Simulation summary

Calculations on AgCdGaSe3 (Cm) with r²SCAN yield a mean distance d_avg of the 4 nearest atoms from the Ga site of 2.444 Å.
Calculations on GaB₃N₄ (Pm, monoclinic) with r²SCAN yield a mean distance d_avg of the 4 nearest atoms from the Ga site of 1.906 Å.
With r²SCAN, we obtain for CuHgGaTe₃ (Cm, monoclinic) a mean distance d_avg of the 4 nearest atoms from the Ga site of 2.665 Å.
With r2SCAN+D3(BJ), we obtain for GaSe (C2/m) a mean distance d_avg of the 4 nearest atoms from the Ga site of 2.468 Å.